First-principles data

compound; symmetry; theory; mean density of states in a window of roughly ±0.2 eV centred on EF [states/eV per atom]
Sc4Zr; I4/m; LDA; 1.504